compound	space group	system	method	remark	result
Mn3PtO	P-4m2	+1.6% uniaxial strain parallel to [110]	r²SCAN	-	density of states within about 0.4 eV of the Fermi level 0.393 states/eV per atom; largest spin moment on one atom 4.093 μB; energy relative to the unstrained cell 1.722 meV/atom; uniaxial stress, positive in tension 2.560 GPa
LaYN2	P4/mmm	-	GGA-PBE	-	density of states within about 0.4 eV of the Fermi level 0.112 states/eV per atom; energy relative to the C2/m order 35.99 meV/atom
HfGe	Cmcm	-	PW91	-	density of states within about 0.4 eV of the Fermi level 0.347 states/eV per atom
Ni4SiGe3	Pmn21	-1.5% uniaxial strain along [001]	r²SCAN	-	density of states within about 0.4 eV of the Fermi level 0.281 states/eV per atom; uniaxial stress, positive in tension -1.933 GPa
Li8VO6	R-3	-	GGA-PBEsol	doubtful	density of states within about 0.4 eV of the Fermi level 0.241 states/eV per atom; spin polarisation near the Fermi level 99.58 %
HfCo6Ge6	P6/mmm	-2% uniaxial strain along [11-20]	GGA-PBEsol	-	density of states within about 0.4 eV of the Fermi level 0.700 states/eV per atom; energy relative to the unstrained cell 4.719 meV/atom; uniaxial stress, positive in tension -5.981 GPa
ZrWMo2Se2Te6	Pm	P = 2 GPa	rev-vdW-DF2	-	density of states within about 0.4 eV of the Fermi level 0.438 states/eV per atom
Mo3NbS8	P-6m2	-	rev-vdW-DF2	doubtful	density of states within about 0.4 eV of the Fermi level 0.188 states/eV per atom
ordered Zr0.25Ti0.75Si	Cmc21	(100) biaxial strain, ε = +3%	r²SCAN	-	density of states within about 0.4 eV of the Fermi level 0.396 states/eV per atom; energy relative to the unstrained cell 22.82 meV/atom; mean in-plane stress, positive in tension 7.496 GPa
Mo3VS2Te6	Pmm2	+1.5% biaxial strain in the (010) plane	rev-vdW-DF2	-	density of states within about 0.4 eV of the Fermi level 0.361 states/eV per atom; mean in-plane stress, positive in tension 2.116 GPa
Ga2Al2PN3	Pmm2	-	GGA-PBE	-	density of states within about 0.4 eV of the Fermi level 0.037 states/eV per atom; energy relative to the Fmm2 order -8.912 meV/atom
RbAgCuBr4	P4/nmm	-	GGA-PBEsol	-	density of states within about 0.4 eV of the Fermi level 0.197 states/eV per atom; energy relative to the I-4m2 order 26.98 meV/atom